Task: estimate the HSE06 ΔSCF on r2SCAN+rVV10 geometries result for a surface In atom (bonded to 6 O; 1.7 Å below the adsorbate-free surface's top heavy atom) beside reacted HCl (split into Cl (on In) and H (on O)) on hydroxylated bixbyite In2O3(111), with 3.4 bridging OH per nm² (coverage 0.56 per nm²) (remark: its lab check passed, but had no case like this; its calibration, in a metal, may not carry over; other products may be lower).
Answer: binding energy E_b of the indium 3d5/2 level with respect to the vacuum level of the surface without adsorbates (calibrated to one measured line) 448.66 eV

Q: What does PBEsol ΔSCF on r2SCAN+rVV10 geometries give for a surface In atom (bonded to 3 P, and to N of the adsorbate; 0.5 Å below the adsorbate-free surface's top heavy atom) beside intact adsorbed NH3 on InP(110) (clean surface) (at a coverage of 0.68/nm²) (remark: its lab check passed, but had no case like this; its calibration, in a metal, may not carry over)?
A: The binding energy E_b of the indium 3d5/2 level with respect to the vacuum level of the surface without adsorbates (calibrated to one measured line) is 449.16 eV.